Within r2SCAN+rVV10, AgYTeSe [Cmm2] is found to have an elastic constant C11 of 107 GPa, an elastic constant C12 of 21.2 GPa, an elastic constant C13 of 35.5 GPa, an elastic constant C22 of 96.1 GPa, an elastic constant C23 of 46.6 GPa and an elastic constant C33 of 73.8 GPa. Within DFT-r2SCAN, the gallium aluminum oxide GaAlO₃ [Pna2₁] is found to have an elastic constant C44 of 91.5 GPa, an elastic constant C55 of 66.9 GPa and an elastic constant C66 of 114 GPa. BaCo₃C₄O₁₂ [R3] was studied in r2SCAN+U, where its elastic constant C15 equals 1.7 GPa. the zirconium palladium silicide ZrPdSi₃ [P2/m] was studied in DFT-r2SCAN, where its elastic constant C46 equals 1.3 GPa. Within DFT-r2SCAN, BaCaAu2As2 [P-3m1] is found to have an elastic constant C11 of 145 GPa, an elastic constant C12 of 61.2 GPa, an elastic constant C13 of 28.3 GPa, an elastic constant C33 of 81.6 GPa, an elastic constant C44 of 28.3 GPa and an elastic constant C14 of 9.2 GPa. the scandium molybdenum carbide Sc₅Mo₂C₇ [Cmmm] was studied in DFT-r2SCAN, where its elastic constant C44 equals 123 GPa, its elastic constant C55 equals 55.5 GPa and its elastic constant C66 equals 87.9 GPa. Ta5Si3N [P63/mcm] was studied in DFT-r2SCAN, where its elastic constant C11 equals 453 GPa, its elastic constant C12 equals 157 GPa, its elastic constant C13 equals 149 GPa, its elastic constant C33 equals 368 GPa and its elastic constant C44 equals 126 GPa. Within DFT-r2SCAN, the La-Au-Sn compound LaAu₂Sn [Fm3̄m] is found to have an elastic constant C11 of 104 GPa, an elastic constant C12 of 76.4 GPa and an elastic constant C44 of 17.5 GPa. Within DFT-r2SCAN, the strontium palladium arsenide Sr₂Pd₆As₃ [P6̄2m] is found to have an elastic constant C11 of 151 GPa, an elastic constant C12 of 78.9 GPa, an elastic constant C13 of 70.1 GPa, an elastic constant C33 of 157 GPa and an elastic constant C44 of 38.9 GPa. the samarium iron germanide SmFe₂Ge₂ [I4/mmm] was studied in DFT-r2SCAN, where its elastic constant C11 equals 173 GPa, its elastic constant C12 equals 90.1 GPa, its elastic constant C13 equals 70.8 GPa, its elastic constant C33 equals 187 GPa, its elastic constant C44 equals 54.8 GPa and its elastic constant C66 equals 83.8 GPa. Within r2SCAN+rVV10, the barium strontium calcium sulfide BaSrCa₂S₄ [Imma] is found to have an elastic constant C44 of 27.8 GPa, an elastic constant C55 of 26.9 GPa and an elastic constant C66 of 51.7 GPa. Within DFT-r2SCAN, the Ti-Cr-Ru compound Ti₄CrRu₃ [P4/mmm] is found to have an elastic constant C11 of 386 GPa, an elastic constant C12 of 102 GPa, an elastic constant C13 of 108 GPa, an elastic constant C33 of 361 GPa, an elastic constant C44 of 88.2 GPa and an elastic constant C66 of 87.2 GPa. Within DFT-r2SCAN, MgSrSF₂ [P4mm] is found to have an elastic constant C11 of 134 GPa, an elastic constant C12 of 46.3 GPa, an elastic constant C13 of 54.2 GPa, an elastic constant C33 of 59.6 GPa, an elastic constant C44 of 25.3 GPa and an elastic constant C66 of 58.4 GPa. Within DFT-r2SCAN, the calcium gold silicide Ca₃Au₂Si₃ [Cmcm] is found to have an elastic constant C11 of 145 GPa, an elastic constant C12 of 45.5 GPa, an elastic constant C13 of 43.1 GPa, an elastic constant C22 of 85.4 GPa, an elastic constant C23 of 5.8 GPa and an elastic constant C33 of 74.4 GPa. Within r2SCAN+rVV10, the tin antimonide Sn₃Sb₄ [R3̄m] is found to have an elastic constant C11 of 86.6 GPa, an elastic constant C12 of 17.7 GPa, an elastic constant C13 of 35.4 GPa, an elastic constant C33 of 56.6 GPa, an elastic constant C44 of 39.3 GPa and an elastic constant C14 of -18.6 GPa. Within DFT-r2SCAN, the Zr-Ti-Co-Ir compound ZrTiCoIr [F4̄3m] is found to have an elastic constant C11 of 266 GPa, an elastic constant C12 of 139 GPa and an elastic constant C44 of 69.0 GPa.